[r²SCAN+rVV10] CdCl2O2Pb2 in C2/m, ultrathin sheet, 2 layers: mean distance to the nearest neighbour = 2.362 Å, height between the outermost atoms = 10.21 Å, mean spacing of the layers = 6.439 Å
[PBEsol] KLiS, thin film exposing the (100) face, about 13 Å thick, with Rb for the outermost K: mean distance to the nearest neighbour = 2.646 Å, height between the outermost atoms = 11.21 Å, distance from a replaced site to the nearest atom of the rest of the film = 3.229 Å
[r2SCAN] AgRu5Y6(001) in Immm, 21.5 Å film: mean distance to the nearest neighbour = 2.897 Å, distance between the film's outermost nuclei = 19.48 Å, shortest distance between two atoms = 2.796 Å
[r2SCAN] LaNiSnSi in Cmcm, (001) surface, 8.6 Å film: mean distance to the nearest neighbour = 2.575 Å, distance between the film's outermost nuclei = 7.225 Å, shortest distance between two atoms = 2.247 Å
[r2SCAN] Bi3Ca2In2(110) in C2/m, 8.7 Å film: mean distance to the nearest neighbour = 3.069 Å, distance between the film's outermost nuclei = 6.652 Å, shortest distance between two atoms = 2.957 Å
[r2SCAN] CoFeHfSi2(100) in I-4m2, 3.8 Å film: mean distance to the nearest neighbour = 2.345 Å, distance between the film's outermost nuclei = 3.550 Å, shortest distance between two atoms = 2.232 Å
[r2SCAN] Cu3Ni(110) in P4/mmm, 8.8 Å film: mean distance to the nearest neighbour = 2.453 Å, distance between the film's outermost nuclei = 7.072 Å, shortest distance between two atoms = 2.413 Å
[HSE06] RbLaS2 in R-3m, (11-20) surface, 6.4 Å film: mean distance to the nearest neighbour = 2.921 Å, distance between the film's outermost nuclei = 4.591 Å, shortest distance between two atoms = 2.725 Å
[HSE06] O4ScY(010) in Cm, 5.3 Å film: mean distance to the nearest neighbour = 1.865 Å, distance between the film's outermost nuclei = 3.721 Å, shortest distance between two atoms = 1.425 Å
[r2SCAN] indium antimony telluride (In3SbTe2) in Immm, (100) face, 8.6 Å film: mean distance to the nearest neighbour = 2.919 Å, distance between the film's outermost nuclei = 8.433 Å, shortest distance between two atoms = 2.868 Å
[r2SCAN] Al3RuTa2(10-10) in P6_3/mmc, 13.3 Å film: mean distance to the nearest neighbour = 2.614 Å, distance between the film's outermost nuclei = 12.15 Å, shortest distance between two atoms = 2.464 Å
[r2SCAN] TlO3Cl in R3m, (11-20) surface, 8.9 Å film: mean distance to the nearest neighbour = 1.777 Å, distance between the film's outermost nuclei = 8.120 Å, shortest distance between two atoms = 1.486 Å
[HSE06] NaO2Tl(101) in I4_1/amd, 8.5 Å film: mean distance to the nearest neighbour = 2.146 Å, distance between the film's outermost nuclei = 7.401 Å, shortest distance between two atoms = 2.035 Å
[PBEsol] AuCu3-type GaPu3(311), 6.7 Å film (remark: not the ground state): mean distance to the nearest neighbour = 3.019 Å, distance between the film's outermost nuclei = 5.453 Å, shortest distance between two atoms = 2.991 Å
[r2SCAN] NiPtRu2(11-20) in R3m, 6.7 Å film: mean distance to the nearest neighbour = 2.496 Å, distance between the film's outermost nuclei = 5.325 Å, shortest distance between two atoms = 2.409 Å
[PBEsol] Ba6CaMg, thin film exposing the (100) face, about 10 Å thick ({110} on the underlying tetragonal axes), with Eu for the outermost Ca: mean distance to the nearest neighbour = 3.842 Å, height between the outermost atoms = 6.746 Å, distance from a replaced site to the nearest atom of the rest of the film = 3.853 Å
[PBEsol] Zr3TiS4Se4, sheet: mean distance to the nearest neighbour = 2.519 Å, height between the outermost atoms = 3.072 Å, lattice constant a = 7.253 Å, mean distance from Ti to its 6 nearest neighbours = 2.503 Å, mean distance from Zr to its 6 nearest neighbours = 2.603 Å
[HSE06+D3] I6SnSr2 in C2/m, ultrathin sheet, 2 layers: mean distance to the nearest neighbour = 3.238 Å, height between the outermost atoms = 10.78 Å, mean spacing of the layers = 7.165 Å
[r2SCAN] Ca2GaSi(010) in Amm2, 13.2 Å film: mean distance to the nearest neighbour = 2.785 Å, distance between the film's outermost nuclei = 11.12 Å, shortest distance between two atoms = 2.428 Å
[r2SCAN] AlPtSr2(11-20) in R3m, 8.7 Å film: mean distance to the nearest neighbour = 2.760 Å, distance between the film's outermost nuclei = 6.855 Å, shortest distance between two atoms = 2.409 Å
[r2SCAN] Nb3PdS6 in R-3, (11-20) surface, 8.7 Å film: mean distance to the nearest neighbour = 2.390 Å, distance between the film's outermost nuclei = 8.428 Å, shortest distance between two atoms = 2.310 Å
[r2SCAN] Cu5GaAl2 in I4/mmm, (100) surface, 8.4 Å film: mean distance to the nearest neighbour = 2.491 Å, distance between the film's outermost nuclei = 6.494 Å, shortest distance between two atoms = 2.455 Å
[r2SCAN] CdPb3S5Sn(11-20) in R3m, 8.2 Å film: mean distance to the nearest neighbour = 2.638 Å, distance between the film's outermost nuclei = 6.887 Å, shortest distance between two atoms = 2.541 Å
[HSE06] CdPSb(100) in C2, 8.8 Å film: mean distance to the nearest neighbour = 2.484 Å, distance between the film's outermost nuclei = 7.521 Å, shortest distance between two atoms = 2.186 Å